{"compound": "tetragonal Cu5O4", "space_group": "P4/mbm, tetragonal", "method": "r2SCAN+U", "ρ_calc [g/cm³]": 6.38, "E_compound − E_competing phases [meV per atom]": 35}
{"compound": "orthorhombic LaMn2Ni3", "space_group": "Cmmm, orthorhombic", "method": "DFT (r2SCAN)", "ρ_calc [g/cm³]": 7.50, "E_compound − E_competing phases [meV per atom]": 67, "cohesive energy of the solid [eV atom⁻¹]": 4.27, "N(E_F) [per eV per atom]": 0.60}
{"compound": "NaSrSb", "space_group": "F-43m", "method": "DFT (r2SCAN)", "ρ_calc [g/cm³]": 3.47, "E_compound − E_competing phases [meV per atom]": 51, "cohesive energy of the solid [eV atom⁻¹]": 2.79}
{"compound": "chalcopyrite CuInSe2", "method": "r2SCAN+rVV10", "ρ_calc [g/cm³]": 5.77, "E_compound − E_competing phases [meV per atom]": -33, "cohesive energy of the solid [eV atom⁻¹]": 3.58, "experiment": "density 5.77 g/cm³ (chalcopyrite), cohesive energy 3.239 eV per atom (heat of atomization)"}
{"compound": "tetragonal MgPdW2O8", "space_group": "P4_2/mmc, tetragonal", "method": "DFT (r2SCAN)", "ρ_calc [g/cm³]": 3.33, "E_compound − E_competing phases [meV per atom]": 144, "cohesive energy of the solid [eV atom⁻¹]": 5.76}
{"compound": "orthorhombic Y3Cu4", "space_group": "Immm, orthorhombic", "method": "DFT (r2SCAN)", "ρ_calc [g/cm³]": 6.10, "E_compound − E_competing phases [meV per atom]": 17, "cohesive energy of the solid [eV atom⁻¹]": 4.22, "N(E_F) [per eV per atom]": 0.70}
{"compound": "tetragonal MgFeGa", "space_group": "I4/mmm, tetragonal", "method": "DFT (r2SCAN)", "ρ_calc [g/cm³]": 4.89, "E_compound − E_competing phases [meV per atom]": 226, "cohesive energy of the solid [eV atom⁻¹]": 2.99, "N(E_F) [per eV per atom]": 0.39}
{"compound": "tetragonal Cu2Au6Al", "space_group": "P4_2/mnm, tetragonal", "method": "DFT (r2SCAN)", "ρ_calc [g/cm³]": 15.58, "E_compound − E_competing phases [meV per atom]": -6, "cohesive energy of the solid [eV atom⁻¹]": 3.67, "N(E_F) [per eV per atom]": 0.29}
{"compound": "Cr4WO12", "space_group": "C2/c", "method": "r2SCAN+U", "ρ_calc [g/cm³]": 3.68, "E_compound − E_competing phases [meV per atom]": 21}
{"compound": "monoclinic CoCu2GeAs3", "space_group": "C2/m, monoclinic", "method": "r2SCAN+rVV10", "ρ_calc [g/cm³]": 7.36, "E_compound − E_competing phases [meV per atom]": 113, "cohesive energy of the solid [eV atom⁻¹]": 3.85, "N(E_F) [per eV per atom]": 0.20}
{"compound": "CrNb15O13", "space_group": "P4/mmm", "method": "DFT (r2SCAN)", "ρ_calc [g/cm³]": 7.43, "E_compound − E_competing phases [meV per atom]": 24, "cohesive energy of the solid [eV atom⁻¹]": 6.69, "N(E_F) [per eV per atom]": 0.39}
{"compound": "monoclinic Ru4Si5O20", "space_group": "C2, monoclinic", "method": "r2SCAN+rVV10", "ρ_calc [g/cm³]": 4.29, "cohesive energy of the solid [eV atom⁻¹]": 5.78}
{"compound": "trigonal Fe2InIrO6", "space_group": "P-3m1, trigonal", "method": "DFT (r2SCAN)", "ρ_calc [g/cm³]": 7.56, "E_compound − E_competing phases [meV per atom]": 99, "cohesive energy of the solid [eV atom⁻¹]": 5.01}
{"compound": "Ge2S3F2", "space_group": "P2", "method": "r2SCAN+rVV10", "ρ_calc [g/cm³]": 3.18, "E_compound − E_competing phases [meV per atom]": 18, "cohesive energy of the solid [eV atom⁻¹]": 3.89}
{"compound": "cubic AgAt", "space_group": "Fm-3m, cubic", "method": "r2SCAN+rVV10", "ρ_calc [g/cm³]": 8.77, "E_compound − E_competing phases [meV per atom]": 33}
{"compound": "orthorhombic ZrNiAg2", "space_group": "Pmmm, orthorhombic", "method": "DFT (r2SCAN)", "ρ_calc [g/cm³]": 8.93, "E_compound − E_competing phases [meV per atom]": 24, "N(E_F) [per eV per atom]": 0.51}
{"compound": "MgBe8C3N2", "space_group": "P-3m1", "method": "DFT (r2SCAN)", "ρ_calc [g/cm³]": 2.70, "E_compound − E_competing phases [meV per atom]": 11, "cohesive energy of the solid [eV atom⁻¹]": 5.22}
{"compound": "trigonal CrNbSe4", "space_group": "P3m1, trigonal", "method": "r2SCAN+rVV10", "ρ_calc [g/cm³]": 5.88, "E_compound − E_competing phases [meV per atom]": 48, "cohesive energy of the solid [eV atom⁻¹]": 4.37, "N(E_F) [per eV per atom]": 0.42}
{"compound": "monoclinic Co6BeSi12", "space_group": "C2/m, monoclinic", "method": "DFT (r2SCAN)", "ρ_calc [g/cm³]": 5.10, "E_compound − E_competing phases [meV per atom]": 39, "cohesive energy of the solid [eV atom⁻¹]": 4.98, "N(E_F) [per eV per atom]": 0.21}
{"compound": "SrCr2Te4", "space_group": "Imma", "method": "r2SCAN+rVV10", "ρ_calc [g/cm³]": 5.63, "E_compound − E_competing phases [meV per atom]": 112, "cohesive energy of the solid [eV atom⁻¹]": 3.57}
{"compound": "hexagonal La2SnO5", "space_group": "P6_3/mmc, hexagonal", "method": "r2SCAN+rVV10", "ρ_calc [g/cm³]": 5.88, "E_compound − E_competing phases [meV per atom]": 292, "cohesive energy of the solid [eV atom⁻¹]": 6.13}
{"compound": "orthorhombic AgCu2Se2", "space_group": "Pmma, orthorhombic", "method": "DFT (r2SCAN)", "ρ_calc [g/cm³]": 6.84, "E_compound − E_competing phases [meV per atom]": 35, "cohesive energy of the solid [eV atom⁻¹]": 3.29, "N(E_F) [per eV per atom]": 0.44}
{"compound": "monoclinic RbCdInBi2", "space_group": "P2_1/m, monoclinic", "method": "r2SCAN+rVV10", "ρ_calc [g/cm³]": 6.74, "E_compound − E_competing phases [meV per atom]": 6, "cohesive energy of the solid [eV atom⁻¹]": 2.26, "N(E_F) [per eV per atom]": 0.08}
{"compound": "orthorhombic Sr3La2As4", "space_group": "Pnma, orthorhombic", "system": "treated as non-magnetic", "method": "DFT (r2SCAN)", "ρ_calc [g/cm³]": 5.22, "cohesive energy of the solid [eV atom⁻¹]": 4.27}
{"compound": "orthorhombic IrO(O2)F", "space_group": "Immm, orthorhombic", "method": "r2SCAN+rVV10", "ρ_calc [g/cm³]": 7.00, "E_compound − E_competing phases [meV per atom]": 209, "cohesive energy of the solid [eV atom⁻¹]": 4.09, "N(E_F) [per eV per atom]": 0.18}
{"compound": "Nb5Fe3", "space_group": "Cmmm", "method": "DFT (r2SCAN)", "ρ_calc [g/cm³]": 8.41, "E_compound − E_competing phases [meV per atom]": 113, "cohesive energy of the solid [eV atom⁻¹]": 5.68, "N(E_F) [per eV per atom]": 0.84}
{"compound": "TiMnAuP", "space_group": "Amm2", "method": "r2SCAN+rVV10", "ρ_calc [g/cm³]": 8.64, "E_compound − E_competing phases [meV per atom]": 275, "cohesive energy of the solid [eV atom⁻¹]": 4.51, "N(E_F) [per eV per atom]": 0.41}
{"compound": "trigonal Y2In3N5", "space_group": "P3m1, trigonal", "method": "DFT (r2SCAN)", "ρ_calc [g/cm³]": 6.45, "E_compound − E_competing phases [meV per atom]": 28, "cohesive energy of the solid [eV atom⁻¹]": 4.75, "N(E_F) [per eV per atom]": 0.09}
{"compound": "orthorhombic Ga2Mo3N6", "space_group": "Cmcm, orthorhombic", "method": "DFT (r2SCAN)", "ρ_calc [g/cm³]": 7.14, "cohesive energy of the solid [eV atom⁻¹]": 5.13}
{"compound": "monoclinic YFeSc2O6", "space_group": "Pc, monoclinic", "method": "r2SCAN+U", "ρ_calc [g/cm³]": 4.85, "E_compound − E_competing phases [meV per atom]": 54}
{"compound": "trigonal RbKZrCl3F3", "space_group": "P-3, trigonal", "method": "DFT (r2SCAN)", "ρ_calc [g/cm³]": 2.67, "E_compound − E_competing phases [meV per atom]": 38, "cohesive energy of the solid [eV atom⁻¹]": 4.50}
{"compound": "tetragonal Ti2GaSi", "space_group": "P4/mbm, tetragonal", "system": "treated as non-magnetic", "method": "DFT (r2SCAN)", "ρ_calc [g/cm³]": 5.17, "cohesive energy of the solid [eV atom⁻¹]": 4.70, "N(E_F) [per eV per atom]": 0.947}